DFT results

Crystal  Space group  Functional  Colour CIELAB (L*)  Colour CIELAB (a*)  Colour CIELAB (b*)  Colour CIELAB (C*)
Sr4Au3In  Pmm2  r²SCAN  77  0.00  17  17
SrNi6In6  Immm  r²SCAN  77  4  3  5
Mg2RhCu3  R-3m  r²SCAN  86  -2  2  2
YSc3Ni8  P3m1  r²SCAN  83  -3  3  4
PdPt9Zn2  P4/mmm  r²SCAN  88  -1  7  7
Zr2CN  R-3m  r²SCAN  53  24  -3  24
V6AuSn  Pm-3  r²SCAN  80  -2  1  2
Cu15Al4Sn  P4/mmm  r²SCAN  80  10  3  10
Gd2CoSi2  C2/m  r²SCAN  73  -1  3  3
Pd7Cu  Fm-3m  r²SCAN  87  1  3  3
Nb2Rh4Zn3  C2/m  r²SCAN  79  1  0.00  1
Ni2PtP  Cmcm  r²SCAN  76  3  6  7
CaZrPt2Ga2  P-3m1  r²SCAN  71  1  -7  8
Y2NiRu  Fm-3m  r²SCAN  73  3  3  4
Ti4IrC2  Cmcm  r²SCAN  76  2  0.00  2
Cu6Au5Si  Immm  r²SCAN  84  4  8  9
Mg3Au2Ga  P4/mmm  r²SCAN  95  -2  5  5
Ni3RuSi2  Pmc21  r²SCAN  76  0.00  3  3
La4AuAsSe2  P2/m  r²SCAN+rVV10  52  -1  -8  8
SrAg4Al4  I4/m  r²SCAN  84  -2  2  3
Mg3TiPt2  Fd-3m  r²SCAN  82  -2  2  3
Sc4PdPt5  C2/m  r²SCAN  77  -2  3  4
MgGa  Pmma  r²SCAN  92  2  9  9
MnPd7As2  I4/mmm  r²SCAN  79  3  2  3
CoNiZn2  P4/mmm  r²SCAN  81  1  8  8
MgIr3B2  P6/mmm  r²SCAN  73  -2  -2  3
Co2MnAl  Fm-3m  r²SCAN  74  0.00  -8  8
BaAuZn  P63/mmc  r²SCAN  81  -1  4  4
HgZnF6  P-1  r²SCAN  57  -4  23  24
SrNiSn3  I4mm  r²SCAN  82  -2  4  4
SrRhSb2  Cmcm  r²SCAN+rVV10  73  0.00  5  5
Mg2Pd3Pt4  C2/m  r²SCAN  84  0.00  3  3